{"formula": "TaN(100) (cubic, clean, distorted)", "case": "surface Ta atom (bonded to 5 N, and to C of the adsorbate; 2.6 Å below the adsorbate-free surface's top heavy atom) beside reacted CF2 (split into C (on N and Ta) and 2 × F (on Ta)), adsorbed at a surface density of 0.65 × 10¹⁴ per cm²", "xc": "r2SCAN on r2SCAN+rVV10 geometries", "remark": "the thin slab distorts; the surface is metastable, as it has a lower form; other products may be lower", "Ta Bader charge (ground state) [e]": 1.45, "Bader charge on core-ionised Ta, counting the hole's positive charge [e]": 0.93}
{"formula": "clean Ta(110)", "case": "surface Ta atom (bonded to 10 Ta, and to Cl and W of the adsorbate; 0.1 Å above the adsorbate-free surface's top heavy atom) beside the adsorbed product of the step WCl4* → WCl3* + Cl* (earlier: WCl5 dissociates at its bond to Cl), adsorbed at a surface density of 0.81 × 10¹⁴ per cm²", "xc": "r2SCAN on r2SCAN+rVV10 geometries", "remark": "the product may have lower forms", "Ta Bader charge (ground state) [e]": 0.31, "Bader charge on core-ionised Ta, counting the hole's positive charge [e]": -0.42}